Simulation summary

compound, system, method, remark, result
amorphous Ti0.9Tb0.1O1.95/4H-SiC, -, r2SCAN with hybrid band edges, a learned potential made the glass; this method failed a lab check: barrier for electrons; 4f levels left out, electron barrier -0.443 eV
RuAl(110) on top of Y2SiO5(−111), -, r2SCAN+rVV10, -, spacing 1.77 Å
cubic Co2MnSi(110) deposited on hexagonal MnSb(10-10), -, r2SCAN+rVV10, -, work of separation 2.41 J/m²; shortest distance across 2.49 Å; contact potential 0.05 eV
L12 CuAu3(111)/orthorhombic BaPdS2(110) contact, -, r2SCAN+rVV10 with HSE06 band edges, this method failed a lab check: a barrier's change between two metals on one substrate, electron barrier 0.35 eV; hole barrier 0.85 eV
Fd-3m SrPd2(110) on F-43m SiGe(110), -, r2SCAN+rVV10, this method failed a lab check: work of separation, work of separation 2.62 J/m²
"crystalline NbTiN2 gate electrode on amorphous ZrO2, interfacial oxygen 2 nm⁻²", -, r2SCAN with HSE06 band edges, a learned potential made the glass; doubtful, hole barrier 3.79 eV
cubic YH2(110)/tetragonal WO3(001) contact, -, r2SCAN+rVV10 with HSE06 band edges, this method failed a lab check: a barrier's change between two metals on one substrate, electron barrier -0.77 eV; hole barrier 2.43 eV
orthorhombic Nb3B4(001) deposited on hexagonal Mo2GaC(10-10), -, r2SCAN+rVV10, -, work of separation 3.72 J/m²; shortest distance across 2.23 Å; contact potential -0.06 eV
Pm-3m Mg3NF3(100) on P63/mmc CaIn2P2(10-10), -, r2SCAN+rVV10, -, work of separation 0.68 J/m²; shortest distance across 2.42 Å; interface dipole -1.43 eV
"N substituting for As at the Al(001)/GaAs(001) interface, As-terminated", 1.56 x 10^14 cm^-2, HSE06, an idealized interface; the same calculation in r2SCAN failed its lab check on Si and Ge, "energy relative to the main interface site (in place of As, in the interior of GaAs) 0.76 eV; energy relative to the main interface site (in place of As, in the third atomic layer of GaAs) 0.68 eV; energy relative to the main interface site (in place of As, in the first atomic layer of GaAs) 0.00 eV"
orthorhombic V2B3(010) deposited on tetragonal MgF2(100), -, r2SCAN+rVV10, this method failed a lab check: work of separation, work of separation 1.14 J/m²
orthorhombic CaTi2O4(001) deposited on cubic Ar(110), -, r2SCAN+rVV10, -, shortest distance across 2.87 Å; interface dipole 0.50 eV
CuPd(110) on top of corundum-type In2O3(11−20), -, r2SCAN+rVV10, -, spacing 1.33 Å
"cubic AlAs(100)/cubic ZnSe(100), fit 2", -, r2SCAN+rVV10 with HSE06 band edges, this method missed its lab check, conduction offset (film less substrate) -0.24 eV
cubic Mo3Ge(111) deposited on monoclinic Y2SiO5(10-1), -, r2SCAN+rVV10, this method failed a lab check: work of separation, work of separation 1.88 J/m²
InP3/6H-SiC(000-1), -, r²SCAN, -, interface energy 1.47 J/m²